- V_O near the a-HfO2/a-InGa3Zn2O8 interface, at a depth of 1.4 Å in amorphous InGa3Zn2O8 from interface 1: DFT-HSE06 (remark: one site in one model; one charge is only metastable; the glass itself may hold the carrier; includes a wider rearrangement of the stack; a lower structure may be missing; this method missed its lab check) E(+2/0) − EV, with EV of amorphous InGa3Zn2O8 3.16 eV